First-principles data

VWC [P3m1, No. 156] was studied in DFT-r2SCAN, where its energy of formation equals -0.33 eV/atom. Within DFT-r2SCAN, Al4SiC4 [Pnma] is found to have an energy of formation of -0.20 eV/atom. Within DFT-r2SCAN, zirconium monotelluride (ZrTe) [P-6m2, No. 187] is found to have an energy of formation of -1.04 eV/atom. MgGaVO4 [Imma, No. 74] was studied in r2SCAN+U, where its energy of formation equals -2.56 eV/atom. Within DFT-r2SCAN, Rb2ZnH4 [Pnma] is found to have an energy of formation of -0.33 eV/atom. Within r2SCAN+U, Cu7Mn11O24 [P1] is found to have an energy of formation of -1.59 eV/atom. ThOsSi3 [I4mm, No. 107] was studied in DFT-r2SCAN, where its energy of formation equals -0.69 eV/atom. Within DFT-r2SCAN, CuAsTe [Pbcn] is found to have an energy of formation of -0.06 eV/atom. Sc2FeIr5B2 [P4/mbm, No. 127] was studied in DFT-r2SCAN, where its energy of formation equals -0.81 eV/atom. ZrFeCo [Imma] was studied in DFT-r2SCAN, where its energy of formation equals -0.21 eV/atom. Hf3InN [Cmcm, No. 63] was studied in DFT-r2SCAN, where its energy of formation equals -0.96 eV/atom. Within DFT-r2SCAN, Ba8Bi4O17 [Cm] is found to have an energy of formation of -2.18 eV/atom. Within DFT-r2SCAN, Li2LaTa2O7 [I4/mmm] is found to have an energy of formation of -3.04 eV/atom. Within DFT-r2SCAN, Ti5O2 [C2/c] is found to have an energy of formation of -1.71 eV/atom. Te2SeO7 [Pmn21, No. 31] was studied in DFT-r2SCAN, where its energy of formation equals -0.89 eV/atom. K2NaInAs2 [Ibam] was studied in r2SCAN+rVV10, where its energy of formation equals -0.65 eV/atom.